We ran PBE on In3GaN4 (P3m1) (-2% biaxial strain in the (0001) plane) and found that its strain normal to the (0001) plane is 1.277 %. When rhombohedral BiAlO3 (R3c, No. 161) (+2% biaxial strain in the (0001) plane) is calculated with PBEsol, the strain normal to the (0001) plane is -0.849 %. When ordered SbTe0.5Se0.5 (P3m1, No. 156) (+2% biaxial strain in the (0001) plane) is calculated with PBE+D3(BJ), the strain normal to the (0001) plane is -2.198 %. We ran PBEsol on dolomite CaMgC2O6 (-2.4% biaxial strain in the (0001) plane) and found that its strain normal to the (0001) plane is 2.806 %. We ran PBEsol on GaAl2As3 (P3m1, No. 156) (+1.2% biaxial strain in the (0001) plane) and found that its strain normal to the (0001) plane is -0.624 %. We ran PBE+D3(BJ) on TiMoS4 (P-6m2, No. 187) (-4.5% biaxial strain in the (0001) plane) and found that its strain normal to the (0001) plane is 1.563 %. We ran PBE+D3(BJ) on SbTaSe4 (P-6m2, No. 187) (-1% biaxial strain in the (0001) plane) and found that its strain normal to the (0001) plane is 0.421 %. When rhombohedral graphite (carbon) (R-3m, No. 166) (+1% biaxial strain in the (0001) plane) is calculated with r2SCAN+rVV10, the strain normal to the (0001) plane is 0.230 %. When ZrWN2 (P-6) (-2% biaxial strain in the (0001) plane) is calculated with r2SCAN, the strain normal to the (0001) plane is 1.125 %. We ran PBE on Pd2Na (P63/mmc, No. 194) (-1.2% biaxial strain in the (0001) plane) and found that its strain normal to the (0001) plane is 0.782 %. When ordered MoS0.5SeTe0.5 (P3m1, No. 156) (-1.5% biaxial strain in the (0001) plane) is calculated with PBE+D3(BJ), the strain normal to the (0001) plane is 0.616 %. When rhombohedral BiFeO3 (R3c) (+2% biaxial strain in the (0001) plane) is calculated with PBE, the strain normal to the (0001) plane is -1.261 %. We ran PBEsol on niobium monophosphide (P-6m2, No. 187) (+1.5% biaxial strain in the (0001) plane) and found that its strain normal to the (0001) plane is -1.130 %. We ran PBE on Fe4Ta2O9 (P-3c1) (+1.5% biaxial strain in the (0001) plane) and found that its strain normal to the (0001) plane is -1.513 %. When lithium indium ditelluride (P3m1, No. 156) (+0.75% biaxial strain in the (0001) plane) is calculated with PBEsol, the strain normal to the (0001) plane is -0.552 %. We ran PBE+D3(BJ) on hexagonal mercury monoxide (+0.75% biaxial strain in the (0001) plane) and found that its strain normal to the (0001) plane is -0.550 %.